{"formula": "CePd2Si2", "sg": "I4/mmm", "case": "(100) face, 8.3 Å film", "xc": "PBEsol", "work function φ [eV]": 3.97}